HSE predicts that the (01-12) surface of Ba3Sc4O9 (R-3) (ending in half a plane of BaO over O, from the bulk band edges) has an ionization potential of 5.0 eV.

r²SCAN+U predicts that a (112̄12)-oriented SrNiSe₂O₈ surface (R3̄, No. 148) (O (out of SrNiSe₂O₆) termination above O, SrNiSe₂O₅ (out of SrNiSe₂O₆) and O, from the bulk band edges) has an ionization potential of 8.2 eV.

r²SCAN+rVV10 predicts that a (010)-oriented PtOF₂ surface (Pca2₁, No. 29) (F termination above F and Pt, from the bulk band edges) has an ionization potential of 9.3 eV.

HSE gives a (110)-oriented In₂SbP surface (I4̄2d, No. 122) (In termination above SbP, from the bulk band edges) an ionization potential of 5.1 eV.